Computed values

CsCl-type NdCd
functional: r2SCAN
remark: 4f moments left out
magnetic moment: 0.26 μB per atom

HfMoO4(TeO3) (P-1)
functional: r2SCAN+D4
theoretical difference between the minimum direct gap and the fundamental band gap of the freestanding monolayer: 0.06 eV
ionisation energy of a free-standing layer: 7.85 eV
work function difference ΔΦ between the two faces of a free-standing layer: 0.00 eV
theoretical band gap shift of the free-standing single layer relative to the bulk: 0.32 eV
areal magnetization of an isolated monolayer: 0 μB per nm²

Sm₃Fe₄ThO₁₂ (P1, No. 1)
functional: HSE06
cell volume per atom: 11.9 Å^3/atom

LaAuO2F2 (C2/c)
functional: r2SCAN
magnetic moment: 0.00 μB per atom

Na₂TcO₃ (C2/m, No. 12)
functional: r2SCAN
cell volume per atom: 11.3 Å^3/atom

MgPdCu (Pnma, No. 62)
functional: r2SCAN
gravimetric O₂ uptake in the first step: 4.1 %

ScNi2P2 (I4/mmm)
functional: r2SCAN
heat of formation: -1.01 eV/atom

Ru2TaSn (I4/mmm)
functional: r2SCAN
cell volume per atom: 16.1 Å^3/atom

CsRbAu₂I₆ (I-4m2, No. 119)
functional: HSEsol
magnetic moment: 0.00 μB per atom

KNaPd₂S₄ (C2/m, No. 12)
functional: r2SCAN+rVV10
magnetic moment: 0.00 μB per atom

LiCaMn₆O₈ (Fm-3m, No. 225)
functional: r2SCAN
heat of formation: -2.06 eV/atom

Ca4FeO5 (C2)
functional: r2SCAN+U
maximum magnetic moment on an individual atom: 3.45 μB
net magnetization: 0.00 T
E(lowest non-FM order) − E(FM): -15 meV per magnetic atom